First-principles data

Formula  Symmetry  Functional  Calculated band gap [eV]
Ba4Pt3Si  P-6m2, #187  DFT (r2SCAN)  0.0
calcium hydride fluoride (CaHF)  P-62m, #189  DFT (r2SCAN)  4.3